Calculations on the Mg₃V₂O₈ (010) surface (Cmce) with r2SCAN yield a ΔE_ads of H₂O of -1.08 eV.

Calculations on the (10-1) surface of Ba2ZnO3 (C2/c) with r2SCAN (remark: with the H2O split) yield a ΔE_ads of H₂O of -1.63 eV.

Calculations on the (1-10) surface of Zr3SnO8 (P1) with r2SCAN (remark: with the H2O split) yield a ΔE_ads of H₂O of -1.97 eV.

With r2SCAN, we obtain for the orthorhombic InVO₄ (011) surface a ΔE_ads of H₂O of -1.27 eV.

With r2SCAN, we obtain for the Ga₂Si₂O₇ (100) surface (C2/c) a ΔE_ads of H₂O of -1.15 eV.

Calculations on the Zr₃GeO₈ (001) surface (I4̄2m) with r2SCAN (remark: with the H2O split) yield a ΔE_ads of H₂O of -1.27 eV.